Computed values

| formula | space group | functional | static dielectric constant ε0 |
|---|---|---|---|
| InGaS2 | P21/m | DFT (r2SCAN) | 13.0 |
| In₃LuC₆N₁₂ | R3, no. 146 | DFT (r2SCAN) | 8.9 |